{"formula": "amorphous In-Ga-Zn oxide (In:Ga:Zn = 2:1:2)", "case": "O atom (bonded to 3 In and 1 Ga at 1.95 to 2.34 Å), defect-free, quenched sample 2", "xc": "DFT (r2SCAN)", "remark": "such values missed their lab check; a learned potential made the glass", "quadrupole coupling C_Q of ¹⁷O [MHz]": -1.17, "field-gradient asymmetry η": 0.77}
{"formula": "F on O's site in amorphous In-Ga-Zn oxide (In:Ga:Zn = 4:2:3)", "case": "mean over sites", "xc": "hybrid DFT (HSE06)", "remark": "a learned potential made the glass; not checked against measurements", "reaction energy of filling the O vacancy (negative if favourable) (from ½F2, charge 0 when empty and +1 when filled, Fermi level at the conduction band minimum) [eV]": -4.50}
{"formula": "amorphous In-Ga-Zn oxide (In:Ga:Zn = 1:2:1)", "case": "Ga atom (bonded to 4 O at 1.81 to 1.92 Å), defect-free, quenched sample 1", "xc": "HSE06 on r2SCAN geometries", "remark": "such values missed their lab check; a learned potential made the glass; the sign means little, as η is near 1", "quadrupole coupling C_Q of ⁷¹Ga [MHz]": 21.2}
{"formula": "CH3CNHCH3(a) → CH3CNHCH2(a) + H(a) on the Ir(111) facet", "xc": "optB88-vdW//rev-vdW-DF2", "remark": "the same calculation in rev-vdW-DF2 missed its lab check", "activation barrier from the adsorbed reactant [eV]": 0.98}